Simulation summary

crystal, case, method, total spin population on the Ga atoms [electrons], total spin population on the O atoms [electrons]
monoclinic Ga₂O₃, "oxygen interstitial, charge +1, spin 1/2, about C1 symmetry", HSE06 hybrid DFT, -0.01, 1.00